DFT results

| Compound | System | Theory | Remark | Result |
|---|---|---|---|---|
| gaseous SiF(OSiH3) | name: fluoro(siloxo)silicon | ωB97M-V//ωB97X-D3(BJ) | - | Si 3p weight in the excess-electron MO of the relaxed anion 86 %; O 2p weight in the excess-electron MO of the relaxed anion 5 %; F 2p weight in the excess-electron MO of the relaxed anion 4 %; proportion of the added electron's orbital lying outside the occupied shells of the free atoms at the optimized anion geometry 5 %; root-mean-square (RMS) radius of the orbital occupied by the extra electron in the geometry-optimized anion 2.2 Å |
| gaseous SiI(OMe) | name: iodo(methoxo)silicon | ωB97M-V//ωB97X-D3(BJ) | - | Si 3p weight in the excess-electron MO of the relaxed anion 86 %; I 5p weight in the excess-electron MO of the relaxed anion 6 %; O 2p weight in the excess-electron MO of the relaxed anion 4 %; root-mean-square (RMS) radius of the orbital occupied by the extra electron in the geometry-optimized anion 2.1 Å |
| gaseous SiH2(NEtMe) | name: (ethylmethylamido)dihydridosilicon | ωB97M-V//ωB97X-D3(BJ) | - | Si 3p weight in the excess-electron MO of the relaxed anion 68 %; Si 3s weight in the excess-electron MO of the relaxed anion 19 %; H 1s weight in the excess-electron MO of the relaxed anion 8 %; root-mean-square (RMS) radius of the orbital occupied by the extra electron in the geometry-optimized anion 1.8 Å |
| gaseous SiF(NMe2)2 | name: bis(dimethylamido)fluorosilicon | ωB97M-V//ωB97X-D3(BJ) | - | Si 3p weight in the excess-electron MO of the relaxed anion 36 %; N 2p weight in the excess-electron MO of the relaxed anion 23 %; Si 3s weight in the excess-electron MO of the relaxed anion 23 %; H 1s weight in the excess-electron MO of the relaxed anion 5 %; root-mean-square (RMS) radius of the orbital occupied by the extra electron in the geometry-optimized anion 2.0 Å |
| gaseous SiHMe2Cl | name: chlorodimethylsilane | ωB97M-V//ωB97X-D3(BJ) | the ion is at best metastable | Si 3p weight in the excess-electron MO of the relaxed anion 50 %; Cl 3p weight in the excess-electron MO of the relaxed anion 17 %; Si 3s weight in the excess-electron MO of the relaxed anion 16 %; H 1s weight in the excess-electron MO of the relaxed anion 11 %; root-mean-square (RMS) radius of the orbital occupied by the extra electron in the geometry-optimized anion 2.0 Å |
| gaseous SiCpH3 | name: (cyclopentadienyl)silane | ωB97M-V//ωB97X-D3(BJ) | the ion is at best metastable | Si 3p weight in the excess-electron MO of the relaxed anion 47 %; C 2p weight in the excess-electron MO of the relaxed anion 33 %; Si 3s weight in the excess-electron MO of the relaxed anion 12 %; H 1s weight in the excess-electron MO of the relaxed anion 6 %; root-mean-square (RMS) radius of the orbital occupied by the extra electron in the geometry-optimized anion 2.3 Å |
| gaseous SiF3(NHMe) | name: trifluoro(methylamino)silane | ωB97M-V//ωB97X-D3(BJ) | the ion is at best metastable | Si 3p weight in the excess-electron MO of the relaxed anion 34 %; Si 3s weight in the excess-electron MO of the relaxed anion 29 %; F 2p weight in the excess-electron MO of the relaxed anion 18 %; proportion of the added electron's orbital lying outside the occupied shells of the free atoms at the optimized anion geometry 10 %; root-mean-square (RMS) radius of the orbital occupied by the extra electron in the geometry-optimized anion 1.8 Å |
| gaseous SiMe3 | name: trimethylsilyl radical | ωB97M-V//ωB97X-D3(BJ) | - | Si 3p weight in the excess-electron MO of the relaxed anion 59 %; Si 3s weight in the excess-electron MO of the relaxed anion 19 %; H 1s weight in the excess-electron MO of the relaxed anion 10 %; C 2p weight in the excess-electron MO of the relaxed anion 5 %; proportion of the added electron's orbital lying outside the occupied shells of the free atoms at the optimized anion geometry 4 %; root-mean-square (RMS) radius of the orbital occupied by the extra electron in the geometry-optimized anion 2.0 Å |
| gaseous Si(tBu)F2 | name: (tert-butyl)difluorosilicon | ωB97M-V//ωB97X-D3(BJ) | - | Si 3p weight in the excess-electron MO of the relaxed anion 43 %; Si 3s weight in the excess-electron MO of the relaxed anion 22 %; C 2p weight in the excess-electron MO of the relaxed anion 15 %; F 2p weight in the excess-electron MO of the relaxed anion 9 %; proportion of the added electron's orbital lying outside the occupied shells of the free atoms at the optimized anion geometry 5 %; root-mean-square (RMS) radius of the orbital occupied by the extra electron in the geometry-optimized anion 1.9 Å |
| gaseous SiH(OEt) | name: ethoxohydridosilicon | ωB97M-V//ωB97X-D3(BJ) | - | Si 3p weight in the excess-electron MO of the relaxed anion 88 %; O 2p weight in the excess-electron MO of the relaxed anion 7 %; proportion of the added electron's orbital lying outside the occupied shells of the free atoms at the optimized anion geometry 5 %; root-mean-square (RMS) radius of the orbital occupied by the extra electron in the geometry-optimized anion 2.3 Å |
| gaseous Si(SiH3)Cl3 | name: trichloro(silyl)silane | ωB97M-V//ωB97X-D3(BJ) | - | Si 3p weight in the excess-electron MO of the relaxed anion 36 %; Cl 3p weight in the excess-electron MO of the relaxed anion 34 %; Si 3s weight in the excess-electron MO of the relaxed anion 23 %; proportion of the added electron's orbital lying outside the occupied shells of the free atoms at the optimized anion geometry 4 %; root-mean-square (RMS) radius of the orbital occupied by the extra electron in the geometry-optimized anion 2.1 Å |
| gaseous Si(nPr)(OMe) | name: methoxo(propyl)silicon | ωB97M-V//ωB97X-D3(BJ) | - | Si 3p weight in the excess-electron MO of the relaxed anion 84 %; O 2p weight in the excess-electron MO of the relaxed anion 6 %; proportion of the added electron's orbital lying outside the occupied shells of the free atoms at the optimized anion geometry 5 %; root-mean-square (RMS) radius of the orbital occupied by the extra electron in the geometry-optimized anion 2.3 Å |